Calculated properties

* a-InGaZnO₄ cooled at a rate of 3 × 10¹² K/s, Ga atom (bonded to 5 O; 2.07 Å from the defect) at an O vacancy holding two H (charge 0; as two H on metals; the missing O was bonded to 3 Ga; nearest metals Ga at 1.6 Å, Ga at 2.1 Å, Ga at 2.8 Å, Ga at 2.9 Å and Zn at 3.3 Å): r²SCAN (remark: such values missed their lab check; a learned potential made the glass; includes a lasting rearrangement of the glass) ⁷¹Ga quadrupole coupling constant (C_Q) 21.4 MHz, EFG tensor asymmetry 0.89